Task: estimate the ωB97M-V//ωB97X-D3(BJ) result for the gas-phase dissociative ionization e⁻ + GeH2Et2 → GeHEt2⁺ + H + 2 e⁻ (remark: not checked against measurements).
Answer: reaction threshold energy from thermochemistry at 0 K 10.09 eV

Task: estimate the PBEsol on r²SCAN+rVV10 geometries result for a free-standing (111) film of 8 cation layers cut from polar orthorhombic (Pca21) HfO2 (polar axis c, with 1 × (OH⁻ added on the positive face and H⁺ added on the negative face) per 45 Å² cell) (remark: not checked against measurements).
Answer: specific surface energy (mean of both faces, relative to the crystal and free H2O at 0 K) 1.00 J m-2, relative energy (references: bulk monoclinic P21/c and free H2O, 0 K) 235.0 meV per cation, ΔE_bulk of the parent phase relative to the m-phase (P21/c) 60.0 meV per cation and total-energy change per pair of compensating surface charges, relative to the bare film, with H2O consumed (negative if favored) -2.991 eV

Q: What does DD-PBE0 on HSE06 geometries give for interstitial Ta in diamond cubic Si (Fd-3m) (charge +2, spin 3/2, about Td symmetry, nucleus: Ta with 10 Si at 2.49 to 2.79 Å, part of the defect and with the most spin) (remark: transition-metal guests' couplings missed their lab check; sensitive to the k-mesh; the orbital term is left out, and may be large; the isotropic part lacks core polarization)?
A: The axial component b of the ¹⁸¹Ta hyperfine tensor (A∥ = A_iso + 2b) is 0.00 MHz.

Q: What does scalar-relativistic ωB97M-V give for an isolated pair of neutral Se and Pd atoms (lowest electronic state found, relative to the separate atoms) (remark: not checked against measurements)?
A: The pair interaction energy at an interatomic distance of 0.3 Å is 9602.8 eV, the pair interaction energy at an interatomic distance of 0.4 Å is 4529.2 eV, the pair interaction energy at an interatomic distance of 0.45 Å is 3238.3 eV, the pair interaction energy at an interatomic distance of 0.5 Å is 2301.4 eV, the pair interaction energy at an interatomic distance of 0.6 Å is 1248.2 eV and the pair interaction energy at an interatomic distance of 0.7 Å is 736.9 eV.

Task: estimate the scalar-relativistic r²SCAN result for a single gas-phase pair of neutral Br and Zr atoms (head-on impact, CM-frame energies, lowest electronic state obtained) (remark: not checked against measurements; r2SCAN's free Zr atom has a configuration that isn't the lowest in CCSD(T)).
Answer: distance of closest approach at 1 eV 1.867 Å, distance of closest approach at 3 eV 1.801 Å, distance of closest approach at 10 eV 1.649 Å, distance of closest approach at 30 eV 1.434 Å and distance of closest approach at 100 eV 1.147 Å

Q: What does HSE06 give for a pair made of P substituting for Si and interstitial O (P_Si–O_i) in alpha-quartz SiO2 (P3_221) (charge 0, spin 1/2, about C2 symmetry, nucleus: Si with 4 O at 1.61 Å, 3.39 Å from the atom with the most spin) (remark: the isotropic part lacks core polarization)?
A: The isotropic hyperfine constant a(²⁹Si) is 0.01 MHz and the anisotropic ²⁹Si hyperfine constant b (A∥ = a + 2b) is -0.33 MHz.

Q: What does scalar-relativistic r²SCAN give for a single gas-phase pair of neutral N and Re atoms (lowest electronic state found, relative to the separated-atom limit) (remark: not checked against measurements)?
A: The pair interaction energy at an interatomic distance of 0.2 Å is 8255.1 eV, the pair interaction energy at an interatomic distance of 0.25 Å is 5050.0 eV, the pair interaction energy at an interatomic distance of 0.3 Å is 3287.2 eV, the pair interaction energy at an interatomic distance of 0.35 Å is 2203.5 eV, the pair interaction energy at an interatomic distance of 0.4 Å is 1517.5 eV and the pair interaction energy at an interatomic distance of 0.45 Å is 1075.9 eV.

Task: estimate the r²SCAN-D4//ωB97X-D3(BJ) result for the fragmentation of TaF into tantalum and fluorine atoms in the vapor phase (remark: not checked against measurements; includes a large, rough spin-orbit shift; an atom's spin-orbit lowering may be too small).
Answer: bond dissociation energy at 0 K 6.02 eV

Q: What does r²SCAN ΔSCF on r²SCAN+rVV10 geometries give for a Cl atom (bonded to Al of the surface) of reacted SiCl4 (split into Cl3Si (on F) and Cl (on Al)) on AlN(0001), with three F for every four top Al atoms (coverage 1.00 per nm²) (remark: its lab check passed, but had no case like this; the slab has an unscreened polarization field; the slab's own field lowers the top's lines by roughly 0.55 eV against the substrate's; other products may be lower)?
A: The E_B(Cl 2p3/2) (adsorbate-free surface E_vac = 0, calibrated to one experimental line) is 205.64 eV.

Task: estimate the DD-PBE0 result for the N_O defect in a-In-Ga-Zn-O with a cation ratio of In:Ga:Zn = 4:1:1 (site-averaged, Fermi level at the conduction band minimum (n-type limit), ½N2 and ½O2 references) (remark: a learned potential made the glass; not checked against measurements, and a related check on crystals missed; a single hole may be bound too weakly).
Answer: E_form, charge state 0 4.78 eV

Q: What does r2SCAN give for L12-ordered CuAu3 (r2SCAN lattice parameters and atomic positions)?
A: The product of bulk resistivity and electron mean free path, ρ₀λ, for constant mean free path is 10.2 ×10⁻¹⁶ Ω m².

Task: estimate the ωB97M-V//ωB97X-D3(BJ) result for the gas-phase dissociation WCl5(OiPr)⁺ → WCl4(OiPr)⁺ + Cl (remark: not checked against measurements; the ion is at best metastable).
Answer: fragmentation energy at 0 K 0.58 eV

Q: What does rev-vdW-DF2 give for the reaction SiCl3OH* → SiCl2OH* + Cl* on Ru/Si-terminated CsCl-type RuSi(110) (remark: this method missed its lab check)?
A: The transition-state energy relative to the adsorbed reactant is 0.75 eV and the transition-state energy referenced to the vapor-phase reactant is 0.18 eV.

Q: What does r2SCAN give for Hf on In's site next to interstitial O in bixbyite In2O3 (Ia-3) (charge -1, on the In site with 6 O at 2.13 to 2.23 Å) (remark: such values missed their lab check, which had only other elements)?
A: The initial-state chemical shift of the indium 3d binding energy, referenced to the perfect host, for the atom with the 3rd highest value among 3 distinct kinds located 2.8 Å from the centre of the defect is -0.56 eV, the In 3d BE shift vs. defect-free bulk in the initial-state approximation (single atom 2.8 Å from the defect centre, 2nd highest in value of 3 environments at this distance) is -0.50 eV, the initial-state In 3d BE shift vs. pristine bulk (one atom at 2.8 Å from the defect center, highest-valued of 3 distinct environments there) is -0.18 eV and the initial-state chemical shift of the indium 3d binding energy for one atom 3.5 Å from the centre of the defect, referenced to the perfect lattice is -0.29 eV.

Q: What does r²SCAN+rVV10 give for the reaction MoCp2H2 → MoH(C5H5)2* + H* (MoCp2H2 = bis(cyclopentadienyl)dihydridomolybdenum) on bare Mo(110) (1.12 nm² cell) (remark: the saddle may be that of another motion)?
A: The QTAIM charge of the reacting H atom at the transition state is -0.46 e.

Task: estimate the r²SCAN-D4//ωB97X-D3(BJ) result for the gas-phase ion-pair formation e⁻ + RuCpEt(CO)2 → RuCpEt(CO)⁻ (rearranged) + CO⁺ + e⁻ (remark: not checked against measurements).
Answer: reaction threshold energy from thermochemistry at 0 K 14.83 eV